DFT results

We ran DFT-PBEsol on tetragonal (P42/nmc) ZrO2:Ba with Ba at a cation-site fraction of 6.25% and compensating V_O at an O-site fraction of 3.12% (clamped to the polar phase's (111) plane at -2% biaxial strain, in its own lowest orientation, one quasi-random Zr30Ba2O62 cell) (remark: not checked against measurements; the tetragonal cell is distorted, and is tetragonal only on average) and found that its smallest of the three pseudocubic lattice parameters is 5.095 Å, its pseudocubic lattice parameter b_pc, with a_pc ≤ b_pc ≤ c_pc is 5.137 Å and its pseudocubic long-axis length is 5.191 Å. When Ca-doped monoclinic HfO2 (P21/c) with Ca on 6.25% of cation sites and charge-compensating vacancies on 3.12% of O sites (clamped to the polar phase's (001) plane at +2% biaxial strain, in its own lowest orientation, one quasi-random Hf30Ca2O62 cell) is calculated with DFT (LDA) (remark: not checked against measurements), the smallest of the three pseudocubic lattice parameters is 5.080 Å, the pseudocubic lattice parameter b_pc, with a_pc ≤ b_pc ≤ c_pc is 5.094 Å and the pseudocubic long-axis length is 5.294 Å. We ran r²SCAN+rVV10 on Mg-doped antipolar orthorhombic Pbca Hf0.5Zr0.5O2 with 3.12% Mg on the cation sites and 1.56% charge-compensating O vacancies on the O sites (clamped to the polar phase's (111) plane at +1% biaxial strain, in its own lowest orientation, one quasi-random Zr16Hf15MgO63 cell) (remark: not checked against measurements) and found that its smallest of the three pseudocubic lattice parameters is 5.045 Å, its pseudocubic lattice parameter b_pc, with a_pc ≤ b_pc ≤ c_pc is 5.093 Å and its pseudocubic long-axis length is 5.266 Å. When tetragonal (P42/nmc) ZrO2:Mn with Mn at a cation-site fraction of 6.25% and compensating V_O at an O-site fraction of 3.12% (stress-free, one quasi-random Zr30Mn2O62 cell) is calculated with r²SCAN+rVV10 (remark: not checked against measurements), the smallest of the three pseudocubic lattice parameters is 5.084 Å, the pseudocubic lattice parameter b_pc, with a_pc ≤ b_pc ≤ c_pc is 5.086 Å and the pseudocubic long-axis length is 5.170 Å. We ran r²SCAN+rVV10 on Ca-doped monoclinic Hf0.5Zr0.5O2 (P21/c) with Ca on 6.25% of cation sites and charge-compensating vacancies on 3.12% of O sites (clamped to the polar phase's (001) plane at 0% biaxial strain, in its own lowest orientation, one quasi-random Hf15Zr15Ca2O62 cell) (remark: not checked against measurements) and found that its smallest of the three pseudocubic lattice parameters is 5.045 Å, its pseudocubic lattice parameter b_pc, with a_pc ≤ b_pc ≤ c_pc is 5.257 Å and its pseudocubic long-axis length is 5.289 Å. When oxygen-deficient m-Hf0.5Zr0.5O2, S.G. P21/c, 3.12% of the oxygen sublattice vacant without charge compensation (clamped to the polar phase's (111) plane at +2% biaxial strain, in its own lowest orientation, one quasi-random Hf16Zr16O62 cell) is calculated with DFT-PBEsol (remark: not checked against measurements), the smallest of the three pseudocubic lattice parameters is 4.937 Å, the pseudocubic lattice parameter b_pc, with a_pc ≤ b_pc ≤ c_pc is 5.094 Å and the pseudocubic long-axis length is 5.316 Å. We ran DFT (LDA) on Al-doped antipolar orthorhombic Pbca HfO2 with 6.25% Al on the cation sites and 1.56% charge-compensating O vacancies on the O sites (clamped to the polar phase's (001) plane at +2% biaxial strain, in its own lowest orientation, one quasi-random Hf30Al2O63 cell) (remark: not checked against measurements) and found that its smallest of the three pseudocubic lattice parameters is 4.856 Å, its pseudocubic lattice parameter b_pc, with a_pc ≤ b_pc ≤ c_pc is 5.058 Å and its pseudocubic long-axis length is 5.270 Å. We ran DFT-r2SCAN on tetragonal (P42/nmc) Hf0.5Zr0.5O2 with Ce on 6.25% of the cation sites (clamped to the polar phase's (111) plane at -1% biaxial strain, in its own lowest orientation, one quasi-random Hf15Zr15Ce2O64 cell) (remark: not checked against measurements) and found that its smallest of the three pseudocubic lattice parameters is 5.088 Å, its pseudocubic lattice parameter b_pc, with a_pc ≤ b_pc ≤ c_pc is 5.095 Å and its pseudocubic long-axis length is 5.241 Å. We ran DFT-PBEsol on tetragonal (P42/nmc) Hf0.5Zr0.5O2:Sc with Sc at a cation-site fraction of 6.25% and compensating V_O at an O-site fraction of 1.56% (clamped to the polar phase's (001) plane at -1% biaxial strain, in its own lowest orientation, one quasi-random Hf15Zr15Sc2O63 cell) (remark: not checked against measurements) and found that its smallest of the three pseudocubic lattice parameters is 4.984 Å, its pseudocubic lattice parameter b_pc, with a_pc ≤ b_pc ≤ c_pc is 5.071 Å and its pseudocubic long-axis length is 5.181 Å. We ran r²SCAN+rVV10 on monoclinic (P21/c) HfO2 with Sr on 3.12% of the cation sites and compensating vacancies on 1.56% of the O sites (clamped to the polar phase's (111) plane at +1% biaxial strain, in its own lowest orientation, one quasi-random Hf31SrO63 cell) (remark: not checked against measurements) and found that its smallest of the three pseudocubic lattice parameters is 4.923 Å, its pseudocubic lattice parameter b_pc, with a_pc ≤ b_pc ≤ c_pc is 5.086 Å and its pseudocubic long-axis length is 5.286 Å. When tetragonal (P42/nmc) HfO2:Co with Co at a cation-site fraction of 6.25% and compensating V_O at an O-site fraction of 3.12% (stress-free, one quasi-random Hf30Co2O62 cell) is calculated with DFT-HSE06 (remark: not checked against measurements; the tetragonal cell is distorted, and is tetragonal only on average), the smallest of the three pseudocubic lattice parameters is 5.072 Å, the pseudocubic lattice parameter b_pc, with a_pc ≤ b_pc ≤ c_pc is 5.075 Å and the pseudocubic long-axis length is 5.154 Å. We ran DFT-PBEsol on Co-doped monoclinic ZrO2 (P21/c) with Co on 3.12% of cation sites and charge-compensating vacancies on 1.56% of O sites (stress-free, one quasi-random Zr31CoO63 cell) (remark: not checked against measurements) and found that its smallest of the three pseudocubic lattice parameters is 5.132 Å, its pseudocubic lattice parameter b_pc, with a_pc ≤ b_pc ≤ c_pc is 5.198 Å and its pseudocubic long-axis length is 5.297 Å.